CaTiO3 (perovskite, 8 f.u. cell, 1 Na in place of Ca, 1 Nb in place of Ti), single stress-free SQS, space group P1, pseudocubic axes a ≤ b ≤ c, single-domain response at 0 K and constant strain
functional: r²SCAN+rVV10 with PBEsol's Born charges and ε∞
remark: this method missed its lab check; the perovskite cell's tilts and polarity may come from its cation order; seems to include a switch that may be irreversible; the cell is polar, so this may be a frozen ferroelectric's response; its force constants are noisier than usual; r2SCAN+rVV10 overestimates undoped CaTiO3's permittivity
P_ind along b at 1 MV/cm (softer field polarity): 16.38 μC/cm2
Wst (1 MV/cm, E ∥ b, softer sense): 5.51 J/cm³

CaTiO3 (perovskite, 8 f.u. cell, 1 Na in place of Ca, 1 Ta in place of Ti), single stress-free SQS, space group P1, pseudocubic axes a ≤ b ≤ c, single-domain response at 0 K and constant strain
functional: r²SCAN+rVV10 with PBEsol's Born charges and ε∞
remark: this method missed its lab check; the perovskite cell's tilts and polarity may come from its cation order; the cell is polar, so this may be a frozen ferroelectric's response; its force constants are noisier than usual; r2SCAN+rVV10 overestimates undoped CaTiO3's permittivity
P_ind along b at 1 MV/cm (softer field polarity): 15.32 μC/cm2
Wst (1 MV/cm, E ∥ b, softer sense): 4.96 J/cm³